{"compound": "acetylacetone (enol) adsorbed on Co(0001), with a full layer of H in fcc hollows", "system": "non-dissociative adsorption, θ = 1.19 nm⁻²", "method": "r2SCAN+rVV10", "adsorbate net charge from Bader analysis [e]": -0.01, "change in surface work function due to the adsorbate [eV]": -0.38, "modulus of the adsorbate's Hirshfeld-projected spin magnetic moment [μ_B]": 0.00}
{"compound": "2,2,6,6-tetramethyl-3,5-heptanedione (enol) adsorbed on Ru(0001), with a quarter layer of O in hcp hollows (2×2)", "system": "non-dissociative adsorption, θ = 0.57 nm⁻²", "method": "r2SCAN+rVV10", "adsorbate net charge from Bader analysis [e]": 0.05, "change in surface work function due to the adsorbate [eV]": -1.15}
{"compound": "MoH(EtCp)2 adsorbed on Mo(110)", "method": "rev-vdW-DF2", "q_ads (Bader) [e]": -1.28, "ΔWF on adsorption, 1.75 nm² per adsorbate [eV]": -1.08, "highest harmonic vibrational frequency of the adsorbate [cm⁻¹]": 3139}
{"compound": "BMe3 adsorbed on α-quartz SiO2(0001) with 9.7 geminal silanols per nm²", "system": "coverage 0.70 per nm², intact", "method": "r2SCAN+rVV10", "adsorbate net charge from Bader analysis [e]": -0.01, "change in vacuum level on adsorption [eV]": 0.01}